DFT results

We ran r2SCAN+rVV10 on La3BiTe2 (P-3m1) and found that its colour CIELAB (L*) is 59, its colour CIELAB (a*) is 1, its colour CIELAB (b*) is -4 and its colour CIELAB (C*) is 4.
When LaNi2SnSb (P4/nmm) is calculated with DFT-r2SCAN, the mean interband ε2 from 800 to 2500 nm is 21.
When NaGaS3 (P2_1) is calculated with DFT-r2SCAN, the field gradient Vzz (Na) is 0.88 ×10²¹ V/m², the field gradient's asymmetry (Na) is 0.36, the quadrupole coupling size (Na) is 2.21 MHz, the highest NQR line (Na) is 1.13 MHz, the field gradient Vzz (Ga) is -2.50 ×10²¹ V/m² and the field gradient's asymmetry (Ga) is 0.22.
When CuRhIrS4 (Imma) is calculated with DFT-r2SCAN, the resistivity times mean free path along worst axis is 31.3 ×10⁻¹⁶ Ω m².